Calculations on cyclo[C(CHCH)CHCHCHCH](ads) + O(ads) → cyclo[C(CCH)CHCHCHCH](ads) + OH(ads) on Mo(110) with RPBE//rev-vdW-DF2 (remark: not checked against measurements) yield a reaction energy (each species adsorbed separately) of 0.73 eV. Calculations on Cu_Al in Al3Ni2 (P-3m1, trigonal) (2d Wyckoff site of Al) with GGA-PBEsol (remark: not checked against measurements) yield a formation energy relative to that of Cu's most stable site (extreme Ni-rich limit, where a native defect costs no energy) of 0.76 eV, a formation energy relative to that of Cu's most stable site (extreme Al-rich limit, where a native defect costs no energy) of 2.15 eV and a formation energy relative to that of Cu's most stable site (chemical potentials midway between their two extremes) of 1.39 eV. Calculations on Ru_Y in Al3YN4 (Cm, monoclinic) (ordered alloy, under the most favorable growth conditions for the defect, Δμ_Ru = 0 eV and Δμ_Y = -2.89 eV relative to the elemental phases) with r2SCAN with HSE06 band edges (remark: the host itself is unstable; the chemical potentials are unsure; an unsure finite-size correction; not checked against measurements) yield a formation energy with Fermi level at valence band top (charge +3) of -2.24 eV and a formation energy with Fermi level at valence band top (charge -3) of 12.47 eV. Calculations on an O atom (bonded to 2 Ga and 1 Zn at 1.82 to 1.97 Å) in low-density amorphous structure of InGaZnO4 at 5.24 grams per cubic centimetre (sample 8, generated by quenching, no defect introduced) with HSE06 on r2SCAN geometries (remark: such values missed their lab check; a learned potential made the glass) yield a quadrupole coupling C_Q of ¹⁷O of 4.82 MHz. With HISS + one-dimensional multiphonon theory with HSE06 coupling, we obtain for the V_N-Si_N complex in β-Si3N4 (P63/m, hexagonal) (on N bonded to 3 Si at 1.74 Å on average and N bonded to 3 Si at 1.74 Å on average, magnetization 0 μB per cell at charge -2 and 1 μB per cell at charge -3) (remark: the repulsion is overstated; such values missed their lab check badly, and real capture can be far faster) a direct multiphonon capture cross-section at 300 K (electron capture at charge -2) of 6.2e-20 cm². With CCSD(T)//ωB97X-D3(BJ), we obtain for the gas-phase dissociative ionization e⁻ + BHEt → BH⁺ + C2H5 + 2 e⁻ (remark: not checked against measurements) a thermochemical threshold energy at 0 K of 13.08 eV. With rev-vdW-DF2, we obtain for AlCl on Pt(111) (surface cell area 1.29 nm²) a work function (12.4 per nm²) of 4.52 eV and a mean Bader charge per adsorbate (12.4 per nm²) of 1.29 e. With harmonic transition-state theory on r2SCAN+rVV10//rev-vdW-DF2, we obtain for the reaction Al(CH3CH(CH2)CH3)2(Cp)* → Al(CH3CH(CH2)CH3)(Cp)* + CH3CH(CH2)CH3* on Al-terminated RuAl(100) (remark: the same calculation in rev-vdW-DF2 missed its lab check on barriers) a log10 of the forward rate constant in s⁻¹ (200 °C) of 4.0, a log10 of the forward rate constant in s⁻¹ (300 °C) of 5.6, a log10 of the forward rate constant in s⁻¹ (400 °C) of 6.6, a log10 of the backward rate constant in s⁻¹ (300 °C, per site at unit coverages) of 5.1 and a log10 of the reaction probability per collision from the gas (300 °C) of 0.0. With r2SCAN+rVV10, we obtain for N2O adsorbed on OH-terminated amorphous SiO2 (4.1 OH nm⁻²) (0.69 intact molecules per nm²) (remark: this method missed its lab check; one small patch, and a learned potential made the glass; the surface is metastable, as it has a lower form) an adsorption energy (negative if bound) of -0.39 eV. With DD-PBE0 + transition-state theory with r2SCAN prefactors, we obtain for an O vacancy in amorphous In-Ga-Zn oxide (In:Ga:Zn = 3:1:1) (168-atom sample no. 8) (remark: a learned potential made the glass; not checked against measurements) a log10 of the defect's diffusivity in cm²/s (charge +2, at 100 °C) of -23.2, a log10 of the defect's diffusivity in cm²/s (charge +2, at 200 °C) of -18.7, a log10 of the defect's diffusivity in cm²/s (charge +2, at 300 °C) of -15.8 and a log10 of the defect's diffusivity in cm²/s (charge +2, at 400 °C) of -13.8. With r2SCAN meta-GGA, we obtain for Ti_In in zinc-blende InP (most stable configuration of each charge state) a lowest principal value of the elastic dipole (positive if it expands the crystal) (charge 0) of -2.9 eV, a middle principal value of the elastic dipole (positive if it expands the crystal) (charge 0) of -2.9 eV and a highest principal value of the elastic dipole (positive if it expands the crystal) (charge 0) of -1.8 eV. Calculations on the gas-phase abstraction AlH(CH3)2 + NH2 → AlH(CH2)(CH3) + NH3 with PW6B95-D3(BJ)//ωB97X-D3(BJ) (remark: the same calculation in ωB97M-V missed its lab check on activation energies; the saddle lies below the separated products) yield an activation enthalpy at 298 K (from separated reactants, doublet path) of -37.7 kJ/mol. Calculations on the reaction C6H6* → cyclo[CCHCHCHCHCH]* + H* on Si-terminated TiSi(210) (axes b < c < a) with r2SCAN+rVV10//rev-vdW-DF2 (remark: the same calculation in rev-vdW-DF2 missed its lab check) yield an activation barrier from the adsorbed reactant of 1.24 eV and an energy of the transition state relative to the gas-phase reactant of 0.56 eV. With HSE06 hybrid DFT, we obtain for Ir_Ga in wurtzite GaN (spin state with total moment 1 μB for defect charge +1 and 2 μB for defect charge 0) (remark: from an extrapolated curve; such barriers missed their lab check, and real ones can be far lower) a classical capture barrier from the configuration-coordinate curves (electron capture at charge +1) of 0.21 eV and a classical capture barrier from the configuration-coordinate curves (hole capture at charge 0) of 0.75 eV. With ωB97M-V//ωB97X-D3(BJ), we obtain for gaseous TaHCl⁻ (triplet, anion of: chlorohydridotantalum) (remark: the singlet is spin-contaminated, so the true gap is probably about twice this; a ground state's spin is unsure) an electronic energy of the singlet relative to the triplet of 0.32 eV. Calculations on gaseous Mg(NEtMe)(OH) (name: (ethylmethylamido)(hydroxo)magnesium) with ωB97M-V//ωB97X-D3(BJ) yield a change in the cation's energy on relaxing from the neutral's geometry of -0.22 eV.